First-principles data

We ran RPA@PBEsol on r2SCAN+rVV10 geometries on a bilayer of H-WSTe (Te-W-S from the bottom) on WSe2 in AbA CaC stacking (sites lettered from the bottom, anions in capitals, strained to a common lattice) (remark: not checked against measurements; sensitive to the layer spacing, which this method didn't relax) and found that its ΔE relative to AbA BcB stacking is -9.38 meV per unit cell.
When an R-type WS2 homobilayer midway between the AbA BcB and AbA CaC registries (at -1% biaxial strain, sites lettered from the bottom, anions in capitals) is calculated with HSE06-D3(BJ) on r2SCAN+rVV10 geometries (remark: not checked against measurements; sensitive to the layer spacing, which this method didn't relax), the ΔE relative to AbA BcB stacking is 24.63 meV per unit cell.
When an AbA AbA-stacked MoS2 bilayer at 0° twist (sites lettered from the bottom, anions in capitals) is calculated with optB86b-vdW (remark: not checked against measurements; sensitive to the choice of valence shells), the ΔE relative to AbA BcB stacking is 68.89 meV per unit cell and the interlayer distance between facing atomic planes is 3.638 angstrom.
When a parallel bilayer of MoSe2 with its upper layer shifted 1/6 of the cell's long diagonal from AbA AbA stacking (at -1% biaxial strain, sites lettered from the bottom, anions in capitals, AbA BcB is at 1/3) is calculated with r2SCAN+rVV10 (remark: not checked against measurements), the ΔE relative to AbA BcB stacking is 43.11 meV per unit cell, the interlayer distance between facing atomic planes is 3.621 angstrom and the ΔV (top vacuum − bottom vacuum) is -7.4 mV.
When a parallel bilayer of H-MoTe2 midway between AbA BcB and AbA CaC stacking (at -1% biaxial strain, sites lettered from the bottom, anions in capitals) is calculated with HSE06-D3(BJ) on r2SCAN+rVV10 geometries (remark: not checked against measurements; sensitive to the layer spacing, which this method didn't relax), the ΔE relative to AbA BcB stacking is 39.81 meV per unit cell.
When an R-type WSe2 homobilayer midway between the AbA BcB and AbA CaC registries (at +2% biaxial strain, sites lettered from the bottom, anions in capitals) is calculated with optB86b-vdW (remark: not checked against measurements; sensitive to the choice of valence shells), the ΔE relative to AbA BcB stacking is 17.30 meV per unit cell and the interlayer distance between facing atomic planes is 3.284 angstrom.
We ran r2SCAN+rVV10 on a bilayer of H-MoSTe (S-Mo-Te from the bottom) on WSe2 with its upper layer shifted 7/12 of the cell's long diagonal from AbA AbA stacking (sites lettered from the bottom, anions in capitals, strained to a common lattice, AbA BcB is at 1/3) (remark: not checked against measurements) and found that its ΔE relative to AbA BcB stacking is 15.61 meV per unit cell, its interlayer distance between facing atomic planes is 3.209 angstrom and its ΔV (top vacuum − bottom vacuum) is 1455.4 mV.